ωB97X-D3(BJ) predicts that the encounter complex in the gas-phase protolytic reaction of Ti(NH<sub>2</sub>)Br<sub>3</sub> with NH<sub>3</sub> yielding Ti(NH<sub>2</sub>)<sub>2</sub>Br<sub>2</sub> and HBr (calculated as a singlet) has a titanium–bromine distance for the bond that the reaction cleaves of 2.39 Å, a Ti–Br Mayer BO (bond cleaved in the reaction) of 1.05, a hydrogen–nitrogen distance for the bond that the reaction cleaves of 1.02 Å, a H–N Mayer BO (bond cleaved in the reaction) of 0.96, a Ti–N distance (bond formed in the reaction) of 2.30 Å and a Mayer bond index of the Ti-N bond that the reaction creates of 0.38.